Crystal	Symmetry	Case	Functional	Remark	me* [m0]	observed
trigonal Pb₃ZnS₂Te₂	P3m1, #156	-	DFT (LDA)	-	0.42	-
monoclinic Lu₂ScNbO₇	Cm, #8	-	DFT (r2SCAN)	doubtful: two programs disagree under PBEsol	3.19	-
Ba2Cu2Cd2Te5	P1	at 0.5 GPa	DFT (r2SCAN)	-	0.37	-
orthorhombic ordered Sc₀.₂Al₀.₈N	Immm, #71	-	MGGAC	-	0.56	-
cyclohexasulfur (sulfur)	-	-	DFT (r2SCAN)	doubtful	1.32	-
α-As2Te3	C2/m	-	r²SCAN+D3(BJ)	-	0.14	electron mass 0.36 m_e (300 K)
orthorhombic Y₂TaN₃O	Immm, #71	-	hybrid DFT (HSE06)	-	0.26	-
monoclinic potassium cyanamide	C2/m, #12	-	optB88-vdW	-	0.68	-
orthorhombic ordered Cs₀.₅K₁.₅S	Fmmm, #69	-	DFT (r2SCAN)	-	0.38	-
tetragonal magnesium antimonate	P4̄2₁m, #113	-	SCAN	-	0.24	-
monoclinic Mg₄CdZnS₆	P2/m, #10	pressurized to 8 GPa	DFT (PBEsol)	-	0.31	-
hexagonal ordered Na₀.₅Rb₀.₅LaO₂	P6̄m2, #187	-	OFR2	-	0.51	-
monoclinic Na₄K₂I₅Cl	C2/m, #12	-	DFT (r2SCAN)	-	0.33	-
monoclinic NaAuH₂S₂	Pm, #6	-	SCAN	-	0.26	-
orthorhombic Ba₃Ti₂O₇	Imm2, #44	-	DFT (PBEsol)	doubtful	0.86	-
orthorhombic In₃GaAl₂P₆	C222, #21	-	DFT (r2SCAN)	doubtful	0.19	-
orthorhombic Li₉BiSb₂	Immm, #71	(001)-plane biaxial strain: +0.75%	GLLB-SC	doubtful	0.35	-
monoclinic HfH₂S₂	C2/m, #12	-	DFT (r2SCAN)	doubtful	0.61	-
monoclinic As₂SO₂	C2, #5	(001)-plane biaxial strain: +3%	GLLB-SC	-	0.99	-
C6H4N2Se	P21/c	at 3 GPa	r²SCAN+rVV10	doubtful	2.36	-
orthorhombic germanium monosulfide	-	shear strain of +3.6% between the [100] and [010] directions	optB88-vdW	doubtful: the differences between the cells may be largely numerical noise or rounding	0.29	-
monoclinic ordered Ba₀.₅Sr₀.₂₅Ca₀.₂₅Te	P2/m, #10	-	DFT (PBEsol)	doubtful	0.35	-
Li6PO5I	F-43m	+2% biaxial strain in the (001) plane	hybrid DFT (HSE06)	-	0.51	-
monoclinic C₂N₄O₄Se₃	C2/c, #15	-	r²SCAN+D3(BJ)	-	2.10	-
orthorhombic cesium cyanide	Pmmn, #59	-	vdW-DF3-opt1	doubtful	1.00	-
rhombohedral BeZn₆Te₇	R3, #146	-	r²SCAN-L	-	0.13	-
K2ZnGeSe4	P4/nbm	-	DFT (r2SCAN)	-	0.55	-
monoclinic Ba₂Ag₂S₂Se	C2/m, #12	-	OFR2	-	0.30	-
rhombohedral ordered PbSnSe₀.₂₅Te₁.₇₅	R3m, #160	-	mTASK	doubtful	0.30	-
rhombohedral LuSiO	R3̄m, #166	-	DFT (r2SCAN)	doubtful	0.81	-
triclinic nitrogen	P1̄, #2	pressurized to 3 GPa	rev-vdW-DF2	-	1.12	-
monoclinic PdSnSe₄	C2/m, #12	C2/m symmetry prior to optimization	hybrid DFT (HSE06)	-	0.42	-